Cu4 In1 Mg1 in F-43m by r²SCAN => E_f -0.12 eV per atom
As32 Cd8 Ge8 In15 Rh1 in P1, (1-10)-oriented surface by r2SCAN+rVV10 => surface energy per unit area 0.69 J/m2